[DFT (r2SCAN)] SZn in P6₃mc: powder d = 6.18 pm/V, largest d with pump and harmonic polarised alike = 11.5 pm/V, Miller ratio = 0.071 pm/V